K3CrBrF6 (space group Pbam) / r²SCAN+U / average net Bader charge per K atom 0.89 e / average net Bader charge per Cr atom 2.32 e / average net Bader charge per Br atom -0.78 e / average net Bader charge per F atom -0.70 e
RhCuAl2 (space group P4/mmm) / r2SCAN / average net Bader charge per Rh atom -2.58 e / average net Bader charge per Cu atom -1.14 e / average net Bader charge per Al atom 1.86 e
TaNiTe2 (space group P21/c) / r²SCAN+rVV10 / average net Bader charge per Ni atom -0.31 e / average net Bader charge per Ta atom 1.20 e / average net Bader charge per Te atom -0.45 e
Zr6BAs2 (space group P-62m) / r2SCAN / average net Bader charge per Zr atom 0.95 e / average net Bader charge per B atom -1.98 e / average net Bader charge per As atom -1.88 e